Relaxed structures from a DFT study of CH3CH2I adsorbed on Ir(111) precovered with 1.9 (Cp) per nm²

They can include metastable forms and reference structures, such as a clean host or a free molecule. Learned potentials proposed many of the starting structures, and made any amorphous part.

A slab (C17H20IIr150), relaxed in rev-vdW-DF2 with the first 100 atoms held:
188
Lattice="13.643 0 0 -6.8215 11.8152 0 0 0 30" pbc="T T F"
Ir 1.364 0.788 6
Ir 4.093 0.788 6
Ir 6.821 0.788 6
Ir 9.55 0.788 6
Ir 12.279 0.788 6
Ir 0 3.151 6
Ir 2.729 3.151 6
Ir 5.457 3.151 6
Ir 8.186 3.151 6
Ir 10.914 3.151 6
Ir -1.364 5.514 6
Ir 1.364 5.514 6
Ir 4.093 5.514 6
Ir 6.822 5.514 6
Ir 9.55 5.514 6
Ir -2.729 7.877 6
Ir 0 7.877 6
Ir 2.729 7.877 6
Ir 5.457 7.877 6
Ir 8.186 7.877 6
Ir -4.093 10.24 6
Ir -1.364 10.24 6
Ir 1.364 10.24 6
Ir 4.093 10.24 6
Ir 6.822 10.24 6
Ir 0 0 8.228
Ir 2.729 0 8.228
Ir 5.457 0 8.228
Ir 8.186 0 8.228
Ir 10.914 0 8.228
Ir -1.364 2.363 8.228
Ir 1.364 2.363 8.228
Ir 4.093 2.363 8.228
Ir 6.822 2.363 8.228
Ir 9.55 2.363 8.228
Ir -2.729 4.726 8.228
Ir 0 4.726 8.228
Ir 2.729 4.726 8.228
Ir 5.457 4.726 8.228
Ir 8.186 4.726 8.228
Ir -4.093 7.089 8.228
Ir -1.364 7.089 8.228
Ir 1.364 7.089 8.228
Ir 4.093 7.089 8.228
Ir 6.821 7.089 8.228
Ir -5.457 9.452 8.228
Ir -2.729 9.452 8.228
Ir 0 9.452 8.228
Ir 2.729 9.452 8.228
Ir 5.457 9.452 8.228
Ir 0 1.575 10.456
Ir 2.729 1.575 10.456
Ir 5.457 1.575 10.456
Ir 8.186 1.575 10.456
Ir 10.914 1.575 10.456
Ir -1.364 3.938 10.456
Ir 1.364 3.938 10.456
Ir 4.093 3.938 10.456
Ir 6.822 3.938 10.456
Ir 9.55 3.938 10.456
Ir -2.729 6.301 10.456
Ir 0 6.301 10.456
Ir 2.729 6.301 10.456
Ir 5.457 6.301 10.456
Ir 8.186 6.301 10.456
Ir -4.093 8.665 10.456
Ir -1.364 8.665 10.456
Ir 1.364 8.665 10.456
Ir 4.093 8.665 10.456
Ir 6.821 8.665 10.456
Ir -5.457 11.027 10.456
Ir -2.729 11.027 10.456
Ir 0 11.027 10.456
Ir 2.729 11.027 10.456
Ir 5.457 11.027 10.456
Ir 1.364 0.788 12.684
Ir 4.093 0.788 12.684
Ir 6.821 0.788 12.684
Ir 9.55 0.788 12.684
Ir 12.279 0.788 12.684
Ir 0 3.151 12.684
Ir 2.729 3.151 12.684
Ir 5.457 3.151 12.684
Ir 8.186 3.151 12.684
Ir 10.914 3.151 12.684
Ir -1.364 5.514 12.684
Ir 1.364 5.514 12.684
Ir 4.093 5.514 12.684
Ir 6.822 5.514 12.684
Ir 9.55 5.514 12.684
Ir -2.729 7.877 12.684
Ir 0 7.877 12.684
Ir 2.729 7.877 12.684
Ir 5.457 7.877 12.684
Ir 8.186 7.877 12.684
Ir -4.093 10.24 12.684
Ir -1.364 10.24 12.684
Ir 1.364 10.24 12.684
Ir 4.093 10.24 12.684
Ir 6.822 10.24 12.684
Ir 5.456 0.001 14.887
Ir -1.36 2.359 14.903
Ir 1.363 2.358 14.899
Ir 4.085 2.381 14.916
Ir 6.816 2.374 14.895
Ir 9.553 2.364 14.889
Ir -2.729 4.743 14.908
Ir -0.002 4.739 14.908
Ir 2.739 4.718 14.905
Ir 5.452 4.728 14.91
Ir 8.181 4.725 14.895
Ir -4.085 7.077 14.917
Ir -1.364 7.085 14.911
Ir 1.354 7.072 14.913
Ir 4.108 7.082 14.908
Ir 6.806 7.089 14.919
Ir -2.727 9.444 14.895
Ir -0.002 9.444 14.893
Ir -5.458 9.465 14.908
Ir 2.732 9.452 14.899
Ir 5.462 9.463 14.905
Ir -4.107 11.802 14.912
Ir 1.368 11.811 14.903
Ir 4.094 11.791 14.945
Ir 6.821 11.811 14.909
Ir -1.369 3.908 17.047
Ir 2.715 6.31 17.045
Ir -4.099 8.672 17.048
Ir 1.385 8.656 17.046
Ir 5.463 1.541 17.052
Ir 0.004 1.608 17.14
Ir 2.746 1.581 17.059
Ir 8.182 1.59 17.065
Ir 10.883 1.608 17.057
Ir 1.365 3.926 17.061
Ir 6.845 3.92 17.149
Ir 9.535 3.92 17.072
Ir 8.198 6.309 17.054
Ir -1.361 8.692 17.143
Ir 4.086 8.665 17.065
Ir 6.821 8.652 17.052
Ir -2.712 11.024 17.067
Ir -0.032 11.042 17.067
Ir 2.703 11.029 17.15
Ir 4.075 3.916 17.278
Ir -2.761 6.295 17.275
Ir 0.025 6.29 17.276
Ir 5.464 6.325 17.278
Ir -5.424 11.023 17.275
Ir 5.449 11.028 17.273
C 0.045 1.033 19.188
C 6.333 4.216 19.195
C -1.355 8.107 19.193
C 1.224 0.115 19.269
C 12.498 0.133 19.266
C 4.951 3.646 19.276
C 3.988 4.714 19.316
C 6.141 5.698 19.274
C -2.118 5.833 19.311
C -0.628 5.823 19.311
C 4.735 6.004 19.315
C -2.547 7.205 19.272
C -0.177 7.189 19.274
C -6.05 10.566 19.319
C 6.104 10.577 19.32
H 2.185 0.449 19.663
H 11.548 0.49 19.665
H 4.767 2.648 19.676
H 6.916 6.352 19.676
H 0.778 7.522 19.681
H -3.5 7.553 19.673
H 0.049 1.924 19.829
H 7.106 3.773 19.836
H 2.994 4.628 19.758
H -2.696 5.018 19.75
H -0.063 5.001 19.753
H 4.313 6.908 19.756
H -1.349 9 19.831
H -5.482 9.745 19.759
H 5.525 9.771 19.772
I 2.289 10.554 19.779
H 8.659 1.365 19.879
H 6.335 0.407 19.99
C 8.375 0.647 20.664
C 6.891 0.587 20.924
H 6.557 1.556 21.335
H 8.992 0.778 21.562
H -0.193 11.621 21.652

A slab (C17H20IIr150), relaxed in rev-vdW-DF2 with the first 100 atoms held:
188
Lattice="13.643 0 0 -6.8215 11.8152 0 0 0 30" pbc="T T F"
Ir 1.364 0.788 6
Ir 4.093 0.788 6
Ir 6.821 0.788 6
Ir 9.55 0.788 6
Ir 12.279 0.788 6
Ir 0 3.151 6
Ir 2.729 3.151 6
Ir 5.457 3.151 6
Ir 8.186 3.151 6
Ir 10.914 3.151 6
Ir -1.364 5.514 6
Ir 1.364 5.514 6
Ir 4.093 5.514 6
Ir 6.822 5.514 6
Ir 9.55 5.514 6
Ir -2.729 7.877 6
Ir 0 7.877 6
Ir 2.729 7.877 6
Ir 5.457 7.877 6
Ir 8.186 7.877 6
Ir -4.093 10.24 6
Ir -1.364 10.24 6
Ir 1.364 10.24 6
Ir 4.093 10.24 6
Ir 6.822 10.24 6
Ir 0 0 8.228
Ir 2.729 0 8.228
Ir 5.457 0 8.228
Ir 8.186 0 8.228
Ir 10.914 0 8.228
Ir -1.364 2.363 8.228
Ir 1.364 2.363 8.228
Ir 4.093 2.363 8.228
Ir 6.822 2.363 8.228
Ir 9.55 2.363 8.228
Ir -2.729 4.726 8.228
Ir 0 4.726 8.228
Ir 2.729 4.726 8.228
Ir 5.457 4.726 8.228
Ir 8.186 4.726 8.228
Ir -4.093 7.089 8.228
Ir -1.364 7.089 8.228
Ir 1.364 7.089 8.228
Ir 4.093 7.089 8.228
Ir 6.821 7.089 8.228
Ir -5.457 9.452 8.228
Ir -2.729 9.452 8.228
Ir 0 9.452 8.228
Ir 2.729 9.452 8.228
Ir 5.457 9.452 8.228
Ir 0 1.575 10.456
Ir 2.729 1.575 10.456
Ir 5.457 1.575 10.456
Ir 8.186 1.575 10.456
Ir 10.914 1.575 10.456
Ir -1.364 3.938 10.456
Ir 1.364 3.938 10.456
Ir 4.093 3.938 10.456
Ir 6.822 3.938 10.456
Ir 9.55 3.938 10.456
Ir -2.729 6.301 10.456
Ir 0 6.301 10.456
Ir 2.729 6.301 10.456
Ir 5.457 6.301 10.456
Ir 8.186 6.301 10.456
Ir -4.093 8.665 10.456
Ir -1.364 8.665 10.456
Ir 1.364 8.665 10.456
Ir 4.093 8.665 10.456
Ir 6.821 8.665 10.456
Ir -5.457 11.027 10.456
Ir -2.729 11.027 10.456
Ir 0 11.027 10.456
Ir 2.729 11.027 10.456
Ir 5.457 11.027 10.456
Ir 1.364 0.788 12.684
Ir 4.093 0.788 12.684
Ir 6.821 0.788 12.684
Ir 9.55 0.788 12.684
Ir 12.279 0.788 12.684
Ir 0 3.151 12.684
Ir 2.729 3.151 12.684
Ir 5.457 3.151 12.684
Ir 8.186 3.151 12.684
Ir 10.914 3.151 12.684
Ir -1.364 5.514 12.684
Ir 1.364 5.514 12.684
Ir 4.093 5.514 12.684
Ir 6.822 5.514 12.684
Ir 9.55 5.514 12.684
Ir -2.729 7.877 12.684
Ir 0 7.877 12.684
Ir 2.729 7.877 12.684
Ir 5.457 7.877 12.684
Ir 8.186 7.877 12.684
Ir -4.093 10.24 12.684
Ir -1.364 10.24 12.684
Ir 1.364 10.24 12.684
Ir 4.093 10.24 12.684
Ir 6.822 10.24 12.684
Ir 8.183 0.001 14.911
Ir 13.637 0.007 14.911
Ir 1.356 2.359 14.902
Ir 4.097 2.368 14.896
Ir 6.837 2.357 14.909
Ir 9.533 2.361 14.914
Ir 12.276 2.36 14.905
Ir -2.728 4.743 14.913
Ir 0.001 4.729 14.881
Ir 2.733 4.747 14.9
Ir 5.46 4.747 14.907
Ir 8.185 4.733 14.9
Ir -4.092 7.091 14.913
Ir -1.379 7.085 14.905
Ir 1.377 7.083 14.914
Ir 4.093 7.088 14.914
Ir 6.819 7.076 14.933
Ir -5.445 9.442 14.914
Ir -2.739 9.439 14.904
Ir 5.452 9.443 14.897
Ir -0.004 9.463 14.916
Ir 2.733 9.454 14.916
Ir -4.091 11.809 14.882
Ir -1.344 11.801 14.907
Ir 4.085 11.809 14.896
Ir 5.419 1.593 17.046
Ir 10.928 1.584 17.048
Ir 4.088 3.899 17.045
Ir 1.327 8.645 17.038
Ir -1.354 8.671 17.048
Ir 6.82 8.707 17.04
Ir 2.742 1.571 17.067
Ir -1.351 3.941 17.071
Ir 1.354 3.938 17.061
Ir 6.825 3.943 17.063
Ir 9.553 3.924 17.058
Ir -0.003 6.272 17.065
Ir 8.185 6.28 17.142
Ir 4.099 8.685 17.145
Ir -5.446 11.039 17.07
Ir -2.752 11.047 17.063
Ir 2.747 11.032 17.141
Ir 5.453 11.024 17.069
Ir 0.001 1.574 17.166
Ir 8.187 1.608 17.276
Ir -2.704 6.277 17.281
Ir 2.686 6.292 17.275
Ir 5.466 6.291 17.274
Ir -4.1 8.698 17.286
Ir -0.024 11.01 17.276
C 8.69 6.577 19.195
C 4.065 8.091 19.191
C 2.243 11.321 19.191
C 8.862 0.985 19.275
C 7.455 1.282 19.312
C 3.322 5.81 19.311
C 4.812 5.811 19.312
C 10.071 6.007 19.277
C -2.606 7.071 19.317
C 2.88 7.179 19.27
C 5.249 7.181 19.27
C 8.887 8.062 19.276
C -3.349 8.363 19.316
C 0.865 10.741 19.272
C -0.107 11.802 19.31
H 9.633 1.643 19.678
H 2.749 4.989 19.744
H 10.254 5.008 19.678
H 1.924 7.511 19.678
H 6.194 7.527 19.686
H 8.124 8.722 19.694
H 0.685 9.746 19.682
I -0.212 1.764 19.828
H 7.026 2.183 19.752
H 5.383 4.993 19.752
H 7.932 6.125 19.848
H -1.609 6.981 19.751
H 4.072 8.973 19.845
H -2.927 9.265 19.76
H 3.018 10.888 19.837
H -5.665 11.306 19.818
H -1.099 11.714 19.754
H 2.993 1.213 19.881
C 1.199 0.25 20.616
C 2.578 0.823 20.826
H 3.251 0.02 21.177
H -6.109 11.703 21.531
H 2.585 1.625 21.578

A slab (C17H20IIr150), relaxed in rev-vdW-DF2 with the first 100 atoms held:
188
Lattice="13.643 0 0 -6.8215 11.8152 0 0 0 30" pbc="T T F"
Ir 1.364 0.788 6
Ir 4.093 0.788 6
Ir 6.821 0.788 6
Ir 9.55 0.788 6
Ir 12.279 0.788 6
Ir 0 3.151 6
Ir 2.729 3.151 6
Ir 5.457 3.151 6
Ir 8.186 3.151 6
Ir 10.914 3.151 6
Ir -1.364 5.514 6
Ir 1.364 5.514 6
Ir 4.093 5.514 6
Ir 6.822 5.514 6
Ir 9.55 5.514 6
Ir -2.729 7.877 6
Ir 0 7.877 6
Ir 2.729 7.877 6
Ir 5.457 7.877 6
Ir 8.186 7.877 6
Ir -4.093 10.24 6
Ir -1.364 10.24 6
Ir 1.364 10.24 6
Ir 4.093 10.24 6
Ir 6.822 10.24 6
Ir 0 0 8.228
Ir 2.729 0 8.228
Ir 5.457 0 8.228
Ir 8.186 0 8.228
Ir 10.914 0 8.228
Ir -1.364 2.363 8.228
Ir 1.364 2.363 8.228
Ir 4.093 2.363 8.228
Ir 6.822 2.363 8.228
Ir 9.55 2.363 8.228
Ir -2.729 4.726 8.228
Ir 0 4.726 8.228
Ir 2.729 4.726 8.228
Ir 5.457 4.726 8.228
Ir 8.186 4.726 8.228
Ir -4.093 7.089 8.228
Ir -1.364 7.089 8.228
Ir 1.364 7.089 8.228
Ir 4.093 7.089 8.228
Ir 6.821 7.089 8.228
Ir -5.457 9.452 8.228
Ir -2.729 9.452 8.228
Ir 0 9.452 8.228
Ir 2.729 9.452 8.228
Ir 5.457 9.452 8.228
Ir 0 1.575 10.456
Ir 2.729 1.575 10.456
Ir 5.457 1.575 10.456
Ir 8.186 1.575 10.456
Ir 10.914 1.575 10.456
Ir -1.364 3.938 10.456
Ir 1.364 3.938 10.456
Ir 4.093 3.938 10.456
Ir 6.822 3.938 10.456
Ir 9.55 3.938 10.456
Ir -2.729 6.301 10.456
Ir 0 6.301 10.456
Ir 2.729 6.301 10.456
Ir 5.457 6.301 10.456
Ir 8.186 6.301 10.456
Ir -4.093 8.665 10.456
Ir -1.364 8.665 10.456
Ir 1.364 8.665 10.456
Ir 4.093 8.665 10.456
Ir 6.821 8.665 10.456
Ir -5.457 11.027 10.456
Ir -2.729 11.027 10.456
Ir 0 11.027 10.456
Ir 2.729 11.027 10.456
Ir 5.457 11.027 10.456
Ir 1.364 0.788 12.684
Ir 4.093 0.788 12.684
Ir 6.821 0.788 12.684
Ir 9.55 0.788 12.684
Ir 12.279 0.788 12.684
Ir 0 3.151 12.684
Ir 2.729 3.151 12.684
Ir 5.457 3.151 12.684
Ir 8.186 3.151 12.684
Ir 10.914 3.151 12.684
Ir -1.364 5.514 12.684
Ir 1.364 5.514 12.684
Ir 4.093 5.514 12.684
Ir 6.822 5.514 12.684
Ir 9.55 5.514 12.684
Ir -2.729 7.877 12.684
Ir 0 7.877 12.684
Ir 2.729 7.877 12.684
Ir 5.457 7.877 12.684
Ir 8.186 7.877 12.684
Ir -4.093 10.24 12.684
Ir -1.364 10.24 12.684
Ir 1.364 10.24 12.684
Ir 4.093 10.24 12.684
Ir 6.822 10.24 12.684
Ir 0.004 0.003 14.905
Ir 2.734 0.013 14.904
Ir 5.457 0.012 14.905
Ir 1.37 2.342 14.943
Ir -1.36 2.358 14.905
Ir 4.095 2.36 14.911
Ir 6.807 2.351 14.912
Ir 9.55 2.365 14.886
Ir -2.734 4.738 14.895
Ir 0.004 4.726 14.888
Ir 2.734 4.72 14.9
Ir 5.456 4.721 14.9
Ir 8.179 4.745 14.914
Ir -1.37 7.088 14.895
Ir 1.367 7.096 14.9
Ir 4.098 7.104 14.916
Ir 6.832 7.082 14.905
Ir 9.545 7.093 14.91
Ir -5.443 9.446 14.909
Ir 5.445 9.442 14.906
Ir -2.744 9.452 14.918
Ir 0.004 9.45 14.9
Ir 2.732 9.451 14.912
Ir 1.377 11.81 14.905
Ir 4.082 11.804 14.9
Ir 6.808 8.674 17.043
Ir -0.007 11.031 17.043
Ir 5.478 11.023 17.04
Ir 8.205 1.585 17.066
Ir 10.885 1.598 17.064
Ir 6.842 3.945 17.06
Ir 9.558 3.906 17.053
Ir -1.369 3.955 17.061
Ir 1.336 3.974 17.056
Ir 4.103 3.969 17.141
Ir -2.702 6.288 17.146
Ir -0.004 6.29 17.074
Ir 2.725 6.271 17.055
Ir 5.457 6.293 17.066
Ir 1.333 8.642 17.144
Ir -1.343 8.677 17.05
Ir -5.469 11.03 17.067
Ir -2.723 11.014 17.052
Ir -0.024 1.581 17.16
Ir 2.725 1.576 17.274
Ir 5.494 1.573 17.271
Ir 8.171 6.282 17.277
Ir 4.106 8.639 17.28
Ir -4.087 8.692 17.276
Ir 2.719 11.05 17.27
C 4.164 3.395 19.188
C -3.21 6.59 19.191
C 1.837 8.915 19.191
C 3.39 1.127 19.319
C 4.879 1.109 19.316
C 2.973 2.501 19.267
C 5.339 2.471 19.267
C 9.055 6.013 19.274
C 8.085 7.074 19.316
C -3.41 8.071 19.271
C -4.817 8.368 19.314
C 3.226 8.363 19.273
C 4.174 9.444 19.318
C 2.01 10.397 19.27
C 3.408 10.722 19.316
H 6.303 2.8 19.659
H 2.027 2.86 19.668
H 8.879 5.013 19.674
H 3.419 7.368 19.678
H -2.637 8.729 19.673
H 1.227 11.046 19.663
H 2.809 0.325 19.776
H 5.442 0.282 19.751
I -0.367 1.243 19.816
H 4.173 4.286 19.829
H -2.435 6.151 19.833
H 7.092 6.982 19.758
H 1.069 8.456 19.826
H -5.243 9.272 19.754
H 5.168 9.375 19.764
H 3.81 11.631 19.764
H -1.907 3.414 19.852
H 0.361 4.479 19.948
C -1.192 3.139 20.642
C -0.131 4.181 20.888
H -0.611 5.087 21.3
H 11.928 2.801 21.546
H 0.627 3.846 21.611

A slab (C17H20IIr150), relaxed in rev-vdW-DF2 with the first 100 atoms held:
188
Lattice="13.643 0 0 -6.8215 11.8152 0 0 0 30" pbc="T T F"
Ir 1.364 0.788 6
Ir 4.093 0.788 6
Ir 6.821 0.788 6
Ir 9.55 0.788 6
Ir 12.279 0.788 6
Ir 0 3.151 6
Ir 2.729 3.151 6
Ir 5.457 3.151 6
Ir 8.186 3.151 6
Ir 10.914 3.151 6
Ir -1.364 5.514 6
Ir 1.364 5.514 6
Ir 4.093 5.514 6
Ir 6.822 5.514 6
Ir 9.55 5.514 6
Ir -2.729 7.877 6
Ir 0 7.877 6
Ir 2.729 7.877 6
Ir 5.457 7.877 6
Ir 8.186 7.877 6
Ir -4.093 10.24 6
Ir -1.364 10.24 6
Ir 1.364 10.24 6
Ir 4.093 10.24 6
Ir 6.822 10.24 6
Ir 0 0 8.228
Ir 2.729 0 8.228
Ir 5.457 0 8.228
Ir 8.186 0 8.228
Ir 10.914 0 8.228
Ir -1.364 2.363 8.228
Ir 1.364 2.363 8.228
Ir 4.093 2.363 8.228
Ir 6.822 2.363 8.228
Ir 9.55 2.363 8.228
Ir -2.729 4.726 8.228
Ir 0 4.726 8.228
Ir 2.729 4.726 8.228
Ir 5.457 4.726 8.228
Ir 8.186 4.726 8.228
Ir -4.093 7.089 8.228
Ir -1.364 7.089 8.228
Ir 1.364 7.089 8.228
Ir 4.093 7.089 8.228
Ir 6.821 7.089 8.228
Ir -5.457 9.452 8.228
Ir -2.729 9.452 8.228
Ir 0 9.452 8.228
Ir 2.729 9.452 8.228
Ir 5.457 9.452 8.228
Ir 0 1.575 10.456
Ir 2.729 1.575 10.456
Ir 5.457 1.575 10.456
Ir 8.186 1.575 10.456
Ir 10.914 1.575 10.456
Ir -1.364 3.938 10.456
Ir 1.364 3.938 10.456
Ir 4.093 3.938 10.456
Ir 6.822 3.938 10.456
Ir 9.55 3.938 10.456
Ir -2.729 6.301 10.456
Ir 0 6.301 10.456
Ir 2.729 6.301 10.456
Ir 5.457 6.301 10.456
Ir 8.186 6.301 10.456
Ir -4.093 8.665 10.456
Ir -1.364 8.665 10.456
Ir 1.364 8.665 10.456
Ir 4.093 8.665 10.456
Ir 6.821 8.665 10.456
Ir -5.457 11.027 10.456
Ir -2.729 11.027 10.456
Ir 0 11.027 10.456
Ir 2.729 11.027 10.456
Ir 5.457 11.027 10.456
Ir 1.364 0.788 12.684
Ir 4.093 0.788 12.684
Ir 6.821 0.788 12.684
Ir 9.55 0.788 12.684
Ir 12.279 0.788 12.684
Ir 0 3.151 12.684
Ir 2.729 3.151 12.684
Ir 5.457 3.151 12.684
Ir 8.186 3.151 12.684
Ir 10.914 3.151 12.684
Ir -1.364 5.514 12.684
Ir 1.364 5.514 12.684
Ir 4.093 5.514 12.684
Ir 6.822 5.514 12.684
Ir 9.55 5.514 12.684
Ir -2.729 7.877 12.684
Ir 0 7.877 12.684
Ir 2.729 7.877 12.684
Ir 5.457 7.877 12.684
Ir 8.186 7.877 12.684
Ir -4.093 10.24 12.684
Ir -1.364 10.24 12.684
Ir 1.364 10.24 12.684
Ir 4.093 10.24 12.684
Ir 6.822 10.24 12.684
Ir 2.727 0.001 14.904
Ir -1.356 2.363 14.896
Ir 1.365 2.384 14.906
Ir 4.09 2.383 14.904
Ir 6.818 2.358 14.882
Ir 9.553 2.359 14.884
Ir -2.72 4.725 14.903
Ir 0.004 4.711 14.946
Ir 2.727 4.728 14.912
Ir 5.438 4.721 14.911
Ir 8.183 4.73 14.886
Ir -4.092 7.095 14.881
Ir -1.358 7.103 14.913
Ir 1.369 7.091 14.918
Ir 4.088 7.093 14.918
Ir 6.818 7.109 14.913
Ir -2.709 9.442 14.906
Ir 2.727 9.441 14.918
Ir 8.168 9.444 14.903
Ir 0 9.451 14.913
Ir 5.456 9.453 14.914
Ir -1.348 11.804 14.905
Ir 1.352 11.803 14.914
Ir 4.107 11.803 14.913
Ir 6.807 11.805 14.904
Ir 2.73 1.54 17.048
Ir -0.028 6.296 17.044
Ir 5.498 6.281 17.039
Ir -5.427 11.046 17.045
Ir -2.758 11.046 17.043
Ir 2.728 11.064 17.038
Ir -0.004 1.575 17.069
Ir 5.478 1.587 17.059
Ir 8.183 1.603 17.073
Ir 10.898 1.575 17.063
Ir -1.395 3.934 17.148
Ir 6.841 3.926 17.066
Ir 9.516 3.94 17.072
Ir -2.759 6.308 17.069
Ir 2.737 6.309 17.131
Ir 8.204 6.292 17.069
Ir -4.096 8.644 17.061
Ir 1.368 8.663 17.138
Ir 4.091 8.665 17.138
Ir 1.354 3.93 17.279
Ir 4.133 3.925 17.274
Ir -1.395 8.644 17.284
Ir 6.849 8.642 17.281
Ir 0.004 11.066 17.277
Ir 5.451 11.062 17.277
C 2.781 5.746 19.184
C 0.871 8.963 19.188
C 4.59 8.956 19.19
C 2.019 3.473 19.316
C 3.508 3.462 19.314
C 1.591 4.845 19.268
C 3.96 4.827 19.266
C -0.509 8.387 19.274
C 5.971 8.381 19.274
C -1.479 9.45 19.314
C 6.938 9.446 19.313
C 0.67 10.445 19.27
C 4.789 10.438 19.274
C -0.738 10.743 19.311
C 6.195 10.737 19.312
H 0.643 5.192 19.681
H 4.921 5.154 19.668
H -0.684 7.395 19.693
H 6.157 7.387 19.685
H 1.434 11.107 19.681
H 4.023 11.098 19.686
H 4.077 2.641 19.752
H 1.445 2.665 19.771
I -1.786 3.466 19.795
H -2.672 5.975 19.768
H 2.786 6.628 19.837
H 1.634 8.526 19.846
H 3.828 8.518 19.848
H -2.471 9.362 19.76
H 7.932 9.359 19.753
H -1.161 11.646 19.751
H 6.621 11.639 19.753
H 8.846 4.662 19.993
C -2.812 5.268 20.602
C 9.381 4.986 20.901
H 8.903 5.918 21.252
H -2.21 5.551 21.474
H 9.256 4.223 21.683
